crystal, case, method, remark, result
α-cristobalite SiO₂(101) surface with 4.9 single silanol groups per nm², "O atom (in C6H18N3O3Sn; bonded to O and C; accepting an H bond from O) of the adsorbed product of the step O-Sn(NMe2)3* + O3 → O-Sn(NMe2)2(NMeCH2-OOOH)* (earlier: Sn(NMe2)4 binds at O-H and loses NMe2 as HNMe2), surface coverage 0.61 nm⁻²", PBEsol ΔSCF on r2SCAN+rVV10 geometries, "its lab check passed, but had no case like this; the product may have lower forms; less sure, as electrons probably drifted into a level that the hole pulls down", "O 1s BE (vs. E_vac of the adsorbate-free surface, one-point calibration to experiment) 539.28 eV; ΔBE(O 1s) vs. the substrate peak 1.34 eV"
adsorbate-free cubic-phase TaN(100) with structural distortion, "O atom (in C3H5O2; bonded to C, and to Ta of the surface; one of 2 alike) of reacted EtCOOH (split into C3H5O2 (on Ta) and H (on Ta)), surface coverage 0.65 nm⁻²", PBEsol ΔSCF on r2SCAN+rVV10 geometries, "its lab check passed, but had no case like this; the thin slab distorts; the surface is metastable, as it has a lower form; the slab is probably too thin, so it may be 0.4 eV off; other products may be lower", "O 1s BE (vs. E_F, one-point calibration to experiment) 532.49 eV"
Cl-terminated Si(100)-(2×1) (one Cl per dimer atom), "O atom (in C4H12HfO4; bonded to C and Hf; one of 2 alike) of reacted Hf(OMe)4 (turned into C4H12Cl2HfO4 (with Cl2 from the slab, on Si)), surface coverage 0.85 nm⁻²", PBEsol ΔSCF on r2SCAN+rVV10 geometries, "its lab check passed, but had no case like this; other products may be lower", "O 1s BE (vs. E_vac of the adsorbate-free surface, one-point calibration to experiment) 536.67 eV"
bare amorphous InGaZnO4, "O atom (in ClMoO2; bonded to Mo, and to Ga of the surface) of reacted MoO2Cl2 (split into ClMoO2 (on Ga and O) and Cl (on Zn)), coverage 0.86 per nm²", r2SCAN ΔSCF on r2SCAN+rVV10 geometries, "its lab check passed, but had no case like this; one small patch, and a learned potential made the glass; other products may be lower", "O 1s BE (vs. E_vac of the adsorbate-free surface, one-point calibration to experiment) 538.05 eV; ΔBE(O 1s) vs. the substrate peak 2.01 eV; O 1s initial-state shift vs. the substrate line 1.95 eV; O 1s XPS shift due to final-state effects, measured from the substrate's own peak 0.06 eV"
clean RuAl(110), "O atom (bonded to C; one of 2 alike) of intact adsorbed W(CO)6, surface coverage 1.00 nm⁻²", PBEsol ΔSCF on r2SCAN+rVV10 geometries, "its lab check passed, but had no case like this; at best metastable, as a reacted form is lower; a charge-transfer final state, so the main line may lie higher", "O 1s BE (vs. E_F, one-point calibration to experiment) 532.45 eV"
"hydroxylated monoclinic HfO2(-111), with 2.3 terminal OH and 2.3 bridging OH per nm²", "O atom (bonded to C) of intact adsorbed W(CO)6, coverage 0.76 per nm²", PBEsol ΔSCF on r2SCAN+rVV10 geometries, "its lab check passed, but had no case like this; a bond of the surface opens", "O 1s BE (vs. E_vac of the adsorbate-free surface, one-point calibration to experiment) 537.89 eV; ΔBE(O 1s) vs. the substrate peak 2.54 eV"
bare bixbyite Y2O3(111), surface O atom (bonded to 4 Y; 1.6 Å below the surface's top heavy atom; one of 12 alike), PBEsol ΔSCF on r2SCAN+rVV10 geometries, "its lab check passed, but had no case like this", "O 1s CEBE (vs. vacuum, calibrated to one measured line) 533.79 eV; ΔBE(O 1s) vs. the substrate peak -0.26 eV"
HfO₂/SiO₂/Si(110), mean line of the regular O atoms inside the amorphous SiO2 on the channel's lower face in a stack, r2SCAN ΔSCF on HSE06 geometries, one small model of the interface; includes this model's interface dipole, "E_VBM(Si) − E_CL(O 1s), calibrated to one experimental line 532.08 eV"